Compound & Case & Method & Remark & XPS chemical shift of In 3d5/2 from the substrate component [eV] \\
\hline
clean amorphous InGaZnO4 surface & In atom (bonded to 3 C, and to O of the surface) of intact adsorbed InEt3, coverage 0.86 per nm² & PBEsol ΔSCF on r2SCAN+rVV10 geometries & its lab check passed, but had no case like this; one small patch, and a learned potential made the glass; at best metastable, as a reacted form is lower & -0.72 \\